Hf2S2TeSe (space group Pmc21, no. 26)
functional: r²SCAN+D3(BJ)
energy of formation: -1.56 eV per atom

GaSeS (space group P1, no. 1)
functional: LDA
hole mass (harmonic mean over directions): 1.595 m_e

magnesium cyanamide (MgCN2) (space group R-3m, no. 166), under uniaxial strain of -2% in the [0001] direction
functional: rev-vdW-DF2
volume: 10.8 Å³ per atom

AlGeTaO6 (space group P42nm, no. 102)
functional: LDA
remark: doubtful: it includes the strain energy of another functional's geometry
energy of formation: -2.85 eV per atom

tungsten manganese boride WMn2B4 (space group Immm, no. 71), under biaxial strain of +4.5% in the (010) plane, other dimensions fixed
functional: MACE-MPA-0 (machine-learned potential)
energy relative to the unstrained cell: 65.13 meV/atom
mean in-plane stress, positive in tension: 25.23 GPa

C4H8N10O8 (space group P-1, no. 2), under biaxial strain of +1.6% in the (010) plane, other dimensions fixed
functional: HSE06+D3(BJ)
remark: doubtful
mean electron mass: 4.47 electron masses

In5GaP4Sb2 (space group Cm, no. 8), under biaxial strain of +1.6% in the (001) plane, other dimensions fixed
functional: HSE06
theoretical smallest direct gap: 0.353 eV

strontium platinum boride SrPt3B (space group P4mm, no. 99)
functional: SCAN
theoretical band gap: 0.00 eV

HgCd4SSe4 (space group R3m)
functional: PET-MAD-S 1.6 (machine-learned potential)
shear modulus (Hill average): 14.93 GPa
Young's modulus (Hill average): 40.75 GPa
elastic constant C11: 74.86 GPa
elastic constant C12: 39.73 GPa
elastic constant C13: 35.36 GPa
elastic constant C33: 79.48 GPa

copper niobium antimonide CuNb2Sb3 (space group P-4m2, no. 115)
functional: optB88-vdW
bulk modulus: 116 GPa

Sn2SeTe, 2D sheet, +2% equibiaxial in-plane strain
functional: HSE06
theoretical band gap: 1.44 eV

Sc2Si3Ge (space group Pm, no. 6)
functional: r²SCAN
mean distance from the Si site to its 12 nearest neighbours: 2.984 Å